Computed values

Q: What does r2SCAN give for Rh1 Sc1 Y1 (Pnma)?
A: The Y 4d partial density of states at the Fermi level per eV per Y atom is 0.80, the Sc 3d partial density of states at the Fermi level per eV per Sc atom is 0.79 and the Rh 4d partial density of states at the Fermi level per eV per Rh atom is 0.16.